Computed values

When a Ge atom occupying a W lattice site (Ge$_{W}$) in O$_3$W in P2$_1$/c is calculated with r²SCAN (remark: this charge state isn't settled), the d$_{min}$(Ge–O), q = -3 is 1.81 angstrom and the Δr(Ge) from the lattice site, q = -3 is 0.09 angstrom.
When a vacancy of Hf in free-standing monolayer 1T-HfSe2 is calculated with r2SCAN+rVV10 (remark: such values missed their lab check), the trap level E$_t$ − E$_v$ (0/2-) is 0.70 eV, the trap depth E$_c$ − E$_t$ (0/2-) is 0.26 eV and the defect level ε(0/-2) with respect to the vacuum level is -5.20 eV.
We ran r2SCAN+rVV10 with PBEsol's Born charges and ε∞ on rutile TiO$_2$ with 1 Ti replaced by Zr in a supercell of 8 formula units ((101) film clamped to the lattice of RuO2, space group P-1, the ideal rutile cell's axes, single domain at 0 K and fixed strain) (remark: this method missed its lab check; a very soft mode makes the permittivity uncertain normal to the film; functionals disagree on whether it's polar; for one orientation of the dopants; undoped rutile TiO2 comes out much too soft) and found that its lowest principal value of the static dielectric constant κ is 122, its middle eigenvalue of ε$_{static}$ is 139 and its maximum static dielectric eigenvalue ε$_{max}$ is 417.
We ran rev-vdW-DF2 on an ordered monolayer of the phosphonic acid C2H7O3P (R-PO(OH)2 → RPO3H* + ½ H2, R = ethyl) on clean Cu(100) single-crystal surface (5.26 molecules per nm², 2 per cell) (remark: this kind of calculation missed its lab check; a proton has passed between the heads, so the equation gives their average form) and found that its film thickness from the topmost atom of the uncoated substrate to the topmost atom of the monolayer, ignoring hydrogen is 5.6 angstrom.
We ran PBE0-D3(BJ)/SMD//B3LYP-D4 on the aqueous cleavage of the Si-F bond of Si(SiH3)3-F (a cluster model of silicon after a halogen's etch) by acid hydrolysis with H3O⁺ (3 further explicit waters, etchant at 1 mol/L, direct path with no adduct) (remark: this method missed its lab check; probably too high, as the hydronium must stay beside the bond) and found that its ΔG of the reactant complex vs. separated reactants (25 °C) is 32.3 kJ/mol and its ΔG of the product complex vs. separated reactants (25 °C) is 53.7 kJ/mol.
When the gas-phase ion-pair formation e⁻ + GaMe2(nBu) → GaMe2⁺ + nBu⁻ + e⁻ is calculated with r2SCAN-D4//ωB97X-D3(BJ) (remark: not checked against measurements), the 0 K thermochemical threshold energy is 9.00 eV.
We ran r²SCAN on NiAl in Pm-3m (under a constant hydrostatic pressure of 8 GPa, in tension along [100], other stresses relaxed, stress and strain counted from the hydrostatic state) (remark: past the first instability in r2SCAN) and found that its tensile Cauchy stress σ at a strain of 40% is 38.0 GPa, its tensile Cauchy stress σ at a strain of 42.5% is 41.3 GPa, its tensile Cauchy stress σ at a strain of 45% is 44.2 GPa, its tensile Cauchy stress σ at a strain of 47.5% is 46.6 GPa, its tensile Cauchy stress σ at a strain of 50% is 48.7 GPa and its tensile Cauchy stress σ at a strain of 52.5% is 50.5 GPa.
We ran r2SCAN ΔSCF on a pair made of a Ge atom occupying a Si lattice site and a F atom occupying an O lattice site (Ge$_{Si}$–F$_{O}$) in low quartz (O$_2$Si) (charge +1, atom: Ge with 3 O at 1.69 to 1.70 Å and 1 F at 1.95 Å, part of the defect) (remark: such values missed their lab check) and found that its Ge 2p binding energy minus that of germanium substituting for silicon in charge state 0 is 2.09 eV, its initial-state Ge 2p binding-energy shift with respect to the Ge_Si defect with charge 0 is 2.13 eV and its final-state component of the Ge 2p CLS (vs. Ge_Si with q = 0) is -0.04 eV.
When a Zn atom (bonded to 5 O at 2.00 to 2.16 Å) in amorphous In-Ga-Zn oxide (In:Ga:Zn = 4:1:1) (defect-free, quenched sample 3) is calculated with r²SCAN (remark: such values missed their lab check; a learned potential made the glass), the C_Q (e²qQ/h) of ⁶⁷Zn is 26.3 MHz and the electric field gradient asymmetry parameter is 0.41.
When the gas-phase reaction AlMe3 + NH3 → AlMe2(NH2) + CH4 is calculated with PBE0-D3(BJ), the magnitude of the imaginary vibrational frequency at the first-order saddle point is 1417 1/cm, the N···H separation in the TS structure for the bond undergoing scission is 1.333 angstrom, the Al···C separation in the TS structure for the bond undergoing scission is 2.182 angstrom, the d(C-H) of the forming bond in the transition state is 1.427 angstrom and the d(Al-N) of the forming bond in the transition state is 1.920 angstrom.
We ran r2SCAN+rVV10 on Cr-substituted polar orthorhombic ZrO$_2$ with Cr on 12.5% of cation sites and 3.12% of the O sites vacant to compensate it (stress-free, one quasi-random Zr28Cr4O62 cell) (remark: not checked against measurements) and found that its mean electronic dielectric constant is 5.12.
We ran r2SCAN+rVV10 on the band of the bend of OH bonded to two Zr (the lower in wavenumber of 2 such; 3 modes per cell) on hydroxylated monoclinic ZrO$_2$(-111) with terminal OH, bridging OH and H$_2$O densities of 2.3, 2.3 and 2.3 nm⁻² respectively (1.3 nm² cell) and found that its proportion of the band due to the named motion is 79 %.
We ran r²SCAN on interstitial hydrogen in a stack of amorphous Al$_2$O$_3$ sandwiched between Ru(0001) electrodes (9.0 Å from the electrode's outer plane at interface 2, in the amorphous Al2O3, 10.5×10¹³ per cm²) (remark: one site in one model; the charge is unsure) and found that its charge state q(E$_F$ = E$_F$,electrode) is 1 e.
When single Ru atom on freestanding monolayer 1H-MoTe$_2$ with a V_Mo defect (where it lands, in a periodic sheet of 62 atoms) is calculated with r2SCAN+rVV10, the ε$_{HOMO}$ relative to E$_{vac}$ on the atom's side is -4.69 eV and the lowest unoccupied level relative to vacuum on the atom side is -4.11 eV.
We ran PBE0-D3(BJ)//ωB97X-D3(BJ) on the gas-phase dissociative ionization e⁻ + GeMe3(dmae) → GeMe2(dmae)⁺ + CH3 + 2 e⁻ (dmae: 2-dimethylaminoethoxo) (remark: not checked against measurements) and found that its 0 K thermochemical threshold energy is 7.69 eV.
We ran r²SCAN on a Zn atom (bonded to 4 O; 3.81 Å from the defect) at an O vacancy holding two H (charge 0; as two H on metals; the missing O was bonded to 1 Ga and 3 Zn; nearest metals Zn at 2.0 Å, Zn at 2.1 Å, Ga at 2.6 Å, Zn at 2.8 Å and Zn at 3.3 Å) in amorphous oxide with a metal composition of In:Ga:Zn = 1:3:6 (remark: such values missed their lab check; a learned potential made the glass) and found that its C_Q (e²qQ/h) of ⁶⁷Zn is -31.2 MHz and its electric field gradient asymmetry parameter is 0.76.
We ran HSE06 on a regular Si-Si bond with added 2 H near the interface of SiO2 on Si(001) (0.2 Å into the amorphous SiO2 from interface 2) (remark: one site in one model; shallow levels aren't counted) and found that its charge state stable for all Fermi levels in the Si band gap is 0.00 e.
When rutile TiO2 ((001) film at +2% biaxial strain, space group I-4, the ideal rutile cell's axes a ≤ b, single domain at 0 K and fixed strain) is calculated with PBEsol (remark: the same calculation in r2SCAN+rVV10 missed its lab check; the field probably drives it into or near another form; undoped rutile TiO2 comes out much too soft), the secant permittivity along the film normal between ±1 MV/cm is 530, the out-of-plane induced polarization at 1 MV/cm is 46.87 μC cm⁻² and the stored energy density U (E = 1 MV/cm, out of plane) is 24.85 J/cm³.
We ran PBE0-D3(BJ)//ωB97X-D3(BJ) on gas-phase negative ion formation via e⁻ + ZrOI → ZrO⁻ + I (remark: not checked against measurements) and found that its 0 K thermochemical threshold energy is 2.37 eV.
When a vacancy of O at the 180° domain wall on (010) in polar orthorhombic (Pca21) Hf0.5Zr0.5O2 (with the tetragonal pattern kept and the polar layers in register, cations ordered in planes that alternate along c, charge +1, defect at (0.25, 0.75, 0.25) of the non-polar parent's cell, 3-fold O site, one defect per 53 Å² of wall, wall moving with oxygen staying in its cation tetrahedron) is calculated with PBEsol on r2SCAN+rVV10 geometries (remark: not checked against measurements), the domain-wall propagation barrier in the absence of the defect, at equal wall area is 0.127 eV.
We ran rev-vdW-DF2 on Al(CH$_3$)$_2$F* on Mo(111) (remark: this method missed its lab check on binding energies) and found that its G$_{ads}$ (harmonic), 10 Pa, 200 °C is -1.60 eV, its G$_{ads}$ (harmonic), 10 Pa, 300 °C is -1.30 eV and its G$_{ads}$ (harmonic), 10 Pa, 400 °C is -1.01 eV.
We ran PBE0-D3(BJ)//ωB97X-D3(BJ) on the unimolecular gas-phase decomposition of HfF$_4$(OH$_2$) to HfF$_4$ + H$_2$O (remark: not checked against measurements) and found that its bond cleavage energy at 0 K is 0.68 eV.
When an O atom (bonded to 1 In, 1 Ga and 2 Zn; 3.98 Å from the defect) at an O vacancy holding one H (charge -1; as H on metal; the missing O was bonded to 1 In and 2 Ga; nearest metals Ga at 2.0 Å, In at 2.1 Å, Ga at 2.2 Å, Ga at 2.6 Å and Ga at 3.4 Å) in amorphous In-Ga-Zn oxide (In:Ga:Zn = 2:3:1) is calculated with HSE06 on r2SCAN geometries (remark: such values missed their lab check; a learned potential made the glass; it may ionize in a larger cell; metals trap two of the electrons, and in HSE06 such forms are almost never as stable as charge +1; the sign means little, as η is near 1), the C_Q(¹⁷O) is 3.09 MHz.
When adsorbed SiHI$_3$ on Ni/Si-terminated NiSi(111) is calculated with optB88-vdW//rev-vdW-DF2 (remark: the same calculation in rev-vdW-DF2 missed its lab check on binding energies), the G$_{ads}$ (harmonic), 10 Pa, 200 °C is 0.44 eV, the G$_{ads}$ (harmonic), 10 Pa, 300 °C is 0.70 eV and the G$_{ads}$ (harmonic), 10 Pa, 400 °C is 0.96 eV.
We ran optB88-vdW//rev-vdW-DF2 on the surface reaction CH$_3$N(C)CH$_2$C(CH$_2$)O* + O* ⟶ CH$_3$N(C)CH$_2$C(CH)O* + OH* on the Ni(111) slab (remark: not checked against measurements) and found that its ΔE of reaction with adsorbates at infinite separation is 0.27 eV.
When a ferroelectric Pca2_1 Hf$_{0.5}$Zr$_{0.5}$O$_2$(001) film sandwiched between Ti-terminated TiN(111) electrodes under short-circuit conditions (8 cation planes thick, ordered alloy, rock-salt TiN strained to fit the film, abrupt single-domain model, polarization counted from cubic fluorite, with 1/2 N added for each outermost cation at its top interface, polarized away from the top interface) is calculated with PBEsol with a finer k-mesh on r2SCAN+rVV10 geometries (remark: not checked against measurements; the film became distorted at an interface; the reference film became distorted at an interface; includes any change in the interface's reconstruction), the energy relative to the stoichiometric interface (N$_2$ reference at 0 K, uncorrected) is -3.51 eV per N added.
We ran r2SCAN with a full core hole on an O atom (neighbours Zn at 1.91 Å (which has 5 O), Zn at 1.99 Å (4 O), Zn at 2.05 Å (4 O), In at 2.11 Å (5 O)) in amorphous In-Zn mixed oxide with a molar In-to-Zn ratio of 1:3 (defect-free, quenched sample 4, 1 eV broadening, energy scale calibrated to ZnO's measured peak) (remark: not checked against measurements; a learned potential made the glass) and found that its absolute height of the 1st of 3 peaks in the oxygen K-edge absorption spectrum is 0.83 Mb, its absolute height of the 2nd of 3 peaks in the oxygen K-edge absorption spectrum is 1.09 Mb and its O K-edge XAS peak height (absolute cross section, 3rd of 3 peaks) is 0.64 Mb.
We ran PBEsol on HSE06 geometries on interstitial Ti in 4H-SiC in P63mc (4H polytype, charge 0, spin 1, about Cs symmetry, nucleus: Ti with 6 C at 2.13 to 2.36 Å and 6 Si at 2.20 to 2.46 Å, part of the defect and with the most spin) (remark: the ground state is unsure) and found that its ∫(ρ↑ − ρ↓) dV over the atom's Voronoi cell is 0.859 electrons.
When an adsorbed Sb monomer on clean θ-TaN(0001) (Ta-terminated) is calculated with r2SCAN+rVV10 (remark: this method missed its lab check on barriers; the slab's magnetism may be an artefact), the hopping barrier along the easiest diffusion direction is 0.470 eV.
We ran harmonic transition-state theory on r2SCAN+rVV10//rev-vdW-DF2 on the reaction H2O* + Cl* → HCl* + OH* on Al-terminated RuAl(100) (remark: the same calculation in rev-vdW-DF2 missed its lab check on barriers) and found that its log10 of the reverse rate coefficient in s⁻¹ per surface site at 300 °C, for unit coverages of the reacting species is 12.6.
We ran PBEsol on HSE06 geometries on a pair made of an O atom occupying a N lattice site and a C atom occupying a Si lattice site (O$_{N}$–C$_{Si}$) in beta-N$_4$Si$_3$ (charge -2, spin 1/2, on the N site with 3 Si at a mean 1.74 Å, about C1 symmetry, nucleus: O with 2 Si at 1.59 to 1.64 Å, part of the defect, 2.4 Å from the atom with the most spin) and found that its ¹⁷O isotropic hyperfine coupling constant is -28.8 MHz, its ¹⁷O dipolar hyperfine coupling T (A∥ = a$_{iso}$ + 2T) is -4.50 MHz, its e²qQ/h for ¹⁷O is -4.69 MHz and its ∫(ρ↑ − ρ↓) dV over the atom's Voronoi cell is 0.032 electrons.
We ran r2SCAN + Boltzmann transport with a constant mean free path on Ca$_2$Cu$_2$Ga in Immm (r2SCAN structure, axes a < b < c) (remark: not checked against measurements) and found that its [ρ(B) − ρ(0)]/ρ(0) (orbital, B ⊥ J, mean of three axes, Bλ = 100 T nm) is 1.7 %, its [ρ(B) − ρ(0)]/ρ(0) (orbital, B ⊥ J, mean of three axes, Bλ = 1000 T nm) is 51 %, its three-axis-averaged longitudinal orbital magnetoresistance at Bλ = 100 T·nm is 0.84 % and its three-axis-averaged longitudinal orbital magnetoresistance at Bλ = 1000 T·nm is 18 %.